DFT results

compound, symmetry, system, theory, result, measured
TiWC2, R-3m, -, PBE, calculated band gap Eg 0.00 eV, -
MgCu2-type BaPd2, -, "Pt substitutional on Pd (Pt_Pd), 1 in every 16 substituted", r²SCAN, N(E) within ~0.4 eV of EF 0.242 states/eV per atom, -
zinc-blende GaAs, F-43m, "(110) surface, 8.0 Å film", PBEsol, CBM depth below vacuum 4.05 eV, "electron affinity 4.07 eV (single crystal, (110) face, photoelectric threshold minus gap)"
Co2PdNi2, I4mm, "Ag substituting for Ni (next to 4 Co, 4 Ni and 4 Pd), 1 in 10", LDA, "cell length a 2.523 Å; cell parameter along the c axis 17.62 Å; doped-site bond distance d_avg, averaged over the 12 nearest neighbours 2.592 Å; ΔV_atom/V_atom 2.176 %", -